Calculated properties

Co6TiMgC2 in P4/mmm / PBEsol / elastic stiffness c44: 87.74 GPa
titanium chloride TiCl$_4$ in P2/c / GW (G0W0 from PBE) / theoretical energy gap: 4.7 eV
Si$_3$GeO$_8$ in P1 / r²SCAN / theoretical energy gap: 5.8 eV
titanium niobium nitride TiNbN$_2$ in P4/mmm, -0.5% uniaxial deformation along [001] / PBEsol / average Poisson strain: 0.072 %
lead titanium oxide PbTiO$_3$ in P4mm, ε$_{biax}$ = +3.6% in the (001) plane, all other strains zero / vdW-DF-C09 (remark: without LO-TO splitting) / highest-frequency Γ mode without LO–TO splitting: 585 1/cm [measured: unstrained PbTiO3 (tetragonal, P4mm): highest zone-centre phonon = 794 cm⁻¹ (single crystal, A1(LO3) mode, Raman)]
Ge$_3$C in P3m1 / MACE-MPA-0 (machine-learned potential) (remark: without LO-TO splitting) / highest-frequency Γ mode without LO–TO splitting: 571 1/cm
Ga2InN3 in R3, +1.6% uniaxial strain along [0001] / GFN1-xTB (tight binding) / strain energy per atom: 1.660 meV/atom / uniaxial stress σ (positive in tension): 2.333 GPa
yttrium scandium aluminum nitride YScAlN$_3$ in P3m1 / r²SCAN / modulus of rigidity (Hill average): 121.6 GPa / Hill Young's modulus E$_H$: 304.5 GPa / elastic stiffness c11: 374.6 GPa / elastic stiffness c12: 136.8 GPa / elastic stiffness c13: 93.49 GPa
Sn$_2$GeSiO$_8$ in Cmm2 / PBE+D3(BJ) / volume: 11 Å³/atom
tungsten vanadium carbide WVC$_2$ in Pmm2, under biaxial strain of +1% in the (001) plane / PBEsol / DOS near E$_F$ (about ±0.2 eV): 0.735 states/eV per atom / Fermi-surface average of v$_F$: 3.021 10⁵ m/s / strain energy per atom: 4.029 meV/atom / average in-plane stress (σ$_{xx}$ + σ$_{yy}$)/2 (tensile > 0): 7.198 GPa
cobalt platinum nickel silicide CoPtNi$_2$Si$_4$ in Pm, under biaxial strain of +2% in the (001) plane / LDA / DOS near E$_F$ (about ±0.2 eV): 0.293 states/eV per atom
SnSi$_3$O$_8$ in Fmm2, at a pressure of 1 GPa / PBE / maximum first-shell O–neighbour separation r$_{max}$: 1.639 Å / volumetric strain: -1.050 %
W2GeSi3 in C2/m / SevenNet-0 (machine-learned potential) / bulk modulus B$_0$: 191 GPa
titanium germanide TiGe in P4/nmm / revPBE / heat of formation: -0.4 eV per atom
cadmium iron fluoride CdFeF$_4$ in P4/mmm / LDA / theoretical energy gap: 0.0 eV
cesium rubidium tin bromide CsRbSnBr$_6$ in F$\bar{4}$3m / PBE+D3(BJ) / theoretical energy gap: 1.2 eV
hafnium zirconium nitride HfZr$_3$N$_4$ in Cmmm / PBE / heat of formation: -1.8 eV per atom
copper cobalt bismuth oxide CuCo$_2$BiO$_4$ in C2/m, at a pressure of 10 GPa / PBEsol / cell parameter a: 12.54 Å / cell parameter along the b axis: 2.885 Å / c: 4.743 Å / calculated density: 8.871 g/cc / mean nearest-neighbour distance: 1.937 Å / shortest Cu–neighbor distance in the first coordination shell: 2.100 Å
In$_3$GaTe$_2$Se$_2$ in P3m1 / PBE+D3(BJ) / heat of formation: -0.3 eV per atom
zirconium iron telluride Zr$_6$FeTe$_2$ in P$\bar{6}$2m, +3% uniaxial deformation along [1$\bar{1}$00] / rev-vdW-DF2 / theoretical energy gap: 0.0 eV
GaSBr, two-dimensional (2D) nanosheet / PBE / directional harmonic mean hole mass ⟨1/m$_h$*⟩⁻¹: 0.463 m₀
intermetallic Sr$_2$Pd$_2$In in C2/c, +1.6% uniaxial deformation along [001] / r2SCAN+rVV10 / DOS near E$_F$ (about ±0.2 eV): 0.378 states/eV per atom / strain energy per atom: 1.170 meV/atom / uniaxial stress σ (positive in tension): 0.960 GPa
tantalum molybdenum telluride TaMoTe$_4$ in P2/m / PBE / theoretical energy gap: 0.0 eV
RbNb$_4$O$_5$F in P4/mmm / SevenNet-l3i5 (machine-learned potential) / heat of formation: -2.3 eV per atom
lead zirconium tin oxide Pb$_2$ZrSnO$_6$ in P4mm, under biaxial strain of -1% in the (110) plane / PBEsol / volume: 14 Å³/atom
PbSiGe$_2$ in P3m1, uniaxial [0001] strain of -2.25%, laterally clamped / LDA / DOS near E$_F$ (about ±0.2 eV): 0.117 states/eV per atom
Ta2ScLaO8 in C2 / PBE (remark: doubtful) / directional harmonic mean hole mass ⟨1/m$_h$*⟩⁻¹: 2.422 m₀
AlBNAs in P$\bar{6}$m2, at a pressure of 4.5 GPa / PBE+D3(BJ) / lowest optical phonon frequency at Γ (imaginary shown as negative): -137.5 1/cm
LuScSi$_2$O$_7$ in C2 / PBEsol / volume: 12 Å³/atom
PdNiGe2 in Pmn21, -1.2% uniaxial strain along [010] / PBEsol (remark: doubtful) / strain energy per atom: 0.972 meV/atom
TaAsCl, two-dimensional (2D) nanosheet, ε = +3.2% along the shortest lattice translation, zero transverse strain / PBEsol (remark: doubtful) / strain energy per atom: 2.678 meV/atom
O2-type LiCoO2, -1.5% equibiaxial strain in (0001) / PBEsol / strain energy per atom: 5.301 meV/atom / average in-plane stress (σ$_{xx}$ + σ$_{yy}$)/2 (tensile > 0): -6.755 GPa